First-principles data

HSE06 run on aluminum tantalate (#115) finished: computed band gap = 4.55 eV
PBE+D3(BJ) run on BiSbTe3 (Cm), Cm order with 56% unlike pairs (remark: doubtful: the gap is so narrow that the bands may be crossed or inverted) finished: computed band gap = 0.05 eV